DFT results

Q: What does optB88-vdW//rev-vdW-DF2 give for the surface reaction Ti(CH₃CH(CH₃)O)4(a) → Ti(CH₃CH(CH₃)O)3(a) + CH₃CH(CH₃)O(a) on Si-terminated C54-TiSi₂(111) with a preadsorbed H density of 13.2 nm⁻² (surface cell area 1.82 nm²) (remark: the same calculation in rev-vdW-DF2 missed its lab check on clean surfaces' barriers; the layer has a lower arrangement that the search missed; the saddle has no imaginary mode on a rigid slab; the surface itself rearranges; the search may have missed a lower arrangement of the layer; may include a further rebuilding of the surface; any barrier to entering the layer is left out)?
A: The apparent activation energy relative to the gas-phase reactant is -0.85 eV.

Task: estimate the optB86b-vdW on r²SCAN geometries result for Ta on Si's site in NiSi2 [Fm-3m] (rich limits set by the pure elements or spontaneous vacancies, ignoring other compounds) (remark: not checked against measurements).
Answer: solution energy of Ta under Ni-rich conditions, relative to bulk Ta 0.26 eV and solution energy of Ta under Si-rich conditions, relative to bulk Ta 0.75 eV

Q: What does HISS give for a complex of H at an interstitial site and a substitutional Ba impurity at the Hf site in monoclinic hafnium(IV) oxide [P2₁/c] (spin magnetic moments of 1 and 0 μB in charge states 0 and -1, respectively, metastable in charge state -1) (remark: one charge is never the lowest (negative U); this method missed its lab check)?
A: The transition level ε(0/-) measured from the VBM is 1.83 eV and the transition level ε(0/-) measured down from the CBM is 4.74 eV.

Q: What does ωB97X-D3(BJ) give for the ligand-exchange pathway from PtCl₂(CO)₂ + In(CH₃)₃ to Pt(CH₃)Cl(CO)₂ + In(CH₃)₂Cl in the gas phase?
A: The entropy change from separated reactants to the transition state on the singlet potential energy surface at 298 K and 1 bar is -191.4 J/(mol K) and the ZPVE term in the enthalpy barrier for the singlet channel with respect to infinitely separated reactants is 4.5 kJ/mol.

Task: estimate the DFT (r2SCAN) result for lanthanum- and cerium-doped Pca2_1 Hf₀.₅Zr₀.₅O₂ with the two dopants on 6.25% and 3.12% of the cation sites respectively and 1.56% of the O sites vacant for charge compensation (stress-free, single Zr₁₅Hf₁₄La₂CeO₆₃ special quasirandom structure, collective polarization reversal through the Pbcm intermediate with oxygen crossing the cation planes) (remark: the same calculation in r2SCAN+rVV10 missed its lab check; real films switch at far lower fields).
Answer: forward-switching intrinsic Ec, from the steepest gradient of the energy–polarization path 16.3 MV/cm and intrinsic switching field from the maximum slope of the energy path, backward 16.2 MV/cm

Task: estimate the rev-vdW-DF2 result for H₂O* on Ru(10-15) bearing 1.2 pre-adsorbed 1,3-cyclohexadiene (chd) molecules per nm² (1.69 nm² cell, chd: 1,3-cyclohexadiene).
Answer: nearest-neighbour O_ads–Ru_surf distance 2.29 angstrom and d_O–H of the adsorbed species 0.99 angstrom

Task: estimate the TASK on r²SCAN geometries result for 3C-SiC (F-43m) with Ti on 1.56% of the Si sites (7.6×10²⁰ cm⁻³) (periodic array of neutral dopants, at the undoped r2SCAN lattice, no spin-orbit coupling) (remark: not checked against measurements).
Answer: doping-induced valence band edge shift (aligned at the host cores) -0.047 eV, spectral weight retained by the valence band edge 98 %, Ti contribution to the valence band maximum 0.9 %, conduction-band shift ΔEc relative to the undoped crystal, aligned at the host cores 0.003 eV, unfolded weight at the conduction band edge Ec 95 % and projection of the CBM state onto Ti 3.7 %

Q: What does optB88-vdW//rev-vdW-DF2 give for PF₃(ads) on P-precovered Rh(111) with an P areal density of 6.0 × 10^14 cm⁻² (surface cell area 1.01 nm²) (remark: the same calculation in rev-vdW-DF2 missed its lab check on clean surfaces)?
A: The adsorption energy E_ads (negative = bound) is -1.61 eV and the E_ads − E_ads(clean surface), positive if weaker is 0.20 eV.